Cu7In intermetallic in Fm-3m
functional: HSE06
lowest q = 0 optical phonon frequency ν_opt (minus sign if imaginary): 73.59 cm-1

cesium calcium cadmium sulfide (Cs2CaCd2S4) in C2/m
functional: PBEsol
lowest q = 0 optical phonon frequency ν_opt (minus sign if imaginary): 41.46 cm-1

Mg3GeZn3O7 in R3m
functional: SevenNet-0 (machine-learned potential)
lowest q = 0 optical phonon frequency ν_opt (minus sign if imaginary): -29.64 cm-1

Ag2FeCuBi2O8 in P-4
functional: PET-OMat-S (machine-learned potential)
lowest q = 0 optical phonon frequency ν_opt (minus sign if imaginary): -136.7 cm-1

aluminum titanium oxide (Al2Ti2O7) in Fd-3m
functional: rigid-ion Morse (force field)
lowest q = 0 optical phonon frequency ν_opt (minus sign if imaginary): -195.2 cm-1

rubidium potassium mercury phosphide (Rb2K2HgP2) in R-3m
functional: BEEF-vdW
lowest q = 0 optical phonon frequency ν_opt (minus sign if imaginary): 43.34 cm-1

Ag2NiSn in P4/nmm
functional: PET-OMat-S (machine-learned potential)
lowest q = 0 optical phonon frequency ν_opt (minus sign if imaginary): 51.67 cm-1

Ag5Al4 in I4/mmm
functional: EAM (force field)
lowest q = 0 optical phonon frequency ν_opt (minus sign if imaginary): 88.22 cm-1

Li4HF3 in Pm-3m
functional: WC
lowest q = 0 optical phonon frequency ν_opt (minus sign if imaginary): 232.2 cm-1

thallium bismuth chloride (TlBiCl6) in R-3m
functional: PET-OMat-S (machine-learned potential)
lowest q = 0 optical phonon frequency ν_opt (minus sign if imaginary): -49.22 cm-1

NbMoRuCo3 intermetallic in R3m
functional: PET-OMat-S (machine-learned potential)
lowest q = 0 optical phonon frequency ν_opt (minus sign if imaginary): -67.39 cm-1

Au2HgSiSe4 in I-42m
functional: WC
lowest q = 0 optical phonon frequency ν_opt (minus sign if imaginary): -39.00 cm-1